Compound	Case	Theory	Formation enthalpy [eV]
rock-salt NaCl	point defect V_Cl^0, Cl-rich limit, 54-atom supercell	PET-OMat-S (machine-learned potential)	3.79